DFT results

r2SCAN run on TiCu4Zn (F-43m) finished: shear modulus = 71 GPa, Young's modulus = 183 GPa